Computed values

Crystal  Case  Functional  Remark  Result
chlorinated (-111) face of monoclinic-phase HfO2 with 2.3 singly coordinated and 6.9 bridging Cl ligands per nm²  aniline adsorbed, 1.31 nm² cell  transition-state theory on r2SCAN+rVV10  not checked against measurements; includes the strain of a crowded layer  activation energy of non-dissociative desorption at 250 °C (Arrhenius) 0.55 eV; log10 of the pre-exponential for desorption of the adsorbed molecule without reaction, in s⁻¹, at 250 °C 17.1; 150 °C rate constant for desorption as the intact molecule, as log10(k/s⁻¹) 10.6; 250 °C rate constant for desorption as the intact molecule, as log10(k/s⁻¹) 11.9; 350 °C rate constant for desorption as the intact molecule, as log10(k/s⁻¹) 12.7
amorphous SiO2 with 4.1 OH per nm²  H2 adsorbed on a full inhibitor layer of butyltrihydroxysilane (bound by Si(nBu)(OH)3 + H* → SiC4H11O2* + H2O; 2.8 per nm²), 1.45 nm² cell, gas at 10 Pa  transition-state theory on ωB97M-V//r2SCAN+rVV10  r2SCAN+rVV10 missed its lab check on layers' densities and losses; one patch of a glass that a learned potential made; the slab has a lower form  common logarithm of the fraction of sites occupied by the intact molecule at equilibrium at 250 °C, disregarding reactions -7.3
clean TiN (100) facet  reaction Mo(CO)6 → Mo(CO)5* + CO*, 1.16 nm² cell  RPBE//r2SCAN+rVV10  r2SCAN+rVV10 missed its lab check on barriers; a higher saddle may lie on the way; an unconfirmed saddle  activation energy from the adsorbed state 0.46 eV; ETS relative to the separated reactants 1.27 eV
W(110) (clean surface)  reaction C3H9Si* → CH3* + C2H6Si* at a full inhibitor layer of chlorotrimethylsilane (bound by SiMe3Cl → SiC3H9* + Cl*; 2.0 per nm²), 1.48 nm² cell  rev-vdW-DF2//r2SCAN+rVV10  r2SCAN+rVV10 missed its lab check on layers' densities and losses  ΔE‡ 0.67 eV
bare Cu(111)  RuO4 adsorbed on a full inhibitor layer of butyl(dimethylamino)dimethylsilane (bound by SiMe2(nBu)(NMe2) → SiC8H20N* + ½ H2; 1.3 per nm²), 1.48 nm² cell  optB88-vdW//r2SCAN+rVV10  not checked against measurements  adsorption energy for molecular (undissociated) adsorption, negative if favourable -3.20 eV
bare Ru(0001)  reaction Co(CO)3(NO) → Co(CO)2(NO)* + CO* at a full inhibitor layer of (dimethylamino)trimethylsilane (bound by SiMe3(NMe2) → SiC5H14N* + ½ H2; 1.9 per nm²), less one molecule per cell,, 1.57 nm² cell  r2SCAN+rVV10  an unconfirmed saddle  net Bader charge of the reacting Co atom at the TS 0.63 e; net Bader charge of the reacting C atom at the TS 0.78 e